Computed values

| Crystal | System | Method | Remark | Result |
|---|---|---|---|---|
| oxygen vacancy with 2 incorporated hydrogen atoms near the interface of amorphous HfO2 on amorphous In3GaZn2O8 | at a depth of 2.9 Å in amorphous In3GaZn2O8 from interface 1 | TASK | one site in one model; the glass itself may hold the carrier; the passivant doesn't stay bonded at the defect; includes a wider rearrangement of the stack; the same calculation in HSE06 missed its lab check | transition level above valence band of amorphous In3GaZn2O8 (+4/+2) 1.21 eV |
| indium vacancy near the a-Al2O3/a-In3GaZn2O8 interface | at a depth of 2.3 Å in amorphous In3GaZn2O8 from interface 1 | HISS | one site in one model; the defect moves or rebonds away from this site; the same calculation in HSE06 missed its lab check | transition level above valence band of amorphous In3GaZn2O8 (+1/0) 1.69 eV |